DFT results

Within r2SCAN, an O atom (bonded to 2 In and 2 Zn; 2.88 Å from the defect) at an O vacancy holding one H (charge +1; as H on metal; the missing O was bonded to 2 In and 2 Zn; nearest metals Zn at 1.8 Å, In at 2.2 Å, In at 2.4 Å, Zn at 2.6 Å and Zn at 3.0 Å) in amorphous In-Zn oxide (In:Zn = 1:3) (remark: such values missed their lab check; a learned potential made the glass) is found to have a ¹⁷O quadrupolar coupling constant C_Q of 2.48 MHz and an electric field gradient asymmetry parameter of 0.55.